barium gadolinium iron oxide Ba3GdFe2O9 [P3m1] / r2SCAN+U / energy above the convex hull: 11 meV per atom / density: 6.42 g/cm3